DFT results

| formula | space group | case | functional | remark | result |
|---|---|---|---|---|---|
| AgTiF6 | #2 | - | r²SCAN | - | E_form -2.8 eV/atom |
| Ti2PbC | #194 | - | PBEsol | - | bulk modulus K 132 GPa |
| Ca2MnF6(01-11) slab | #164 | - | r²SCAN+U | - | specific surface energy 0.5 J m-2 |
| Ti2MoPb | #123 | - | r²SCAN | - | D_calc 9.28 g/cm3; energy above the convex hull of competing phases -11 meV/atom; cohesion energy 4.61 eV/atom; total DOS at the Fermi energy 0.61 per eV per atom |
| Mo3Si4 | #139 | - | the RPA on the bulk modulus (on r²SCAN's orbitals) | - | RPA bulk modulus 219 GPa |
| Ag2InAlSe4 | #82 | - | r²SCAN | - | shear modulus 15 GPa; modulus of elasticity in tension 42 GPa |
| Bi2MnScO6 | #15 | - | HSE06 | with spin-orbit coupling | energy above the convex hull of competing phases 56 meV/atom |
| SrCu2CdSn | #8 | without spin polarization | r²SCAN | - | E_form -0.2 eV/atom |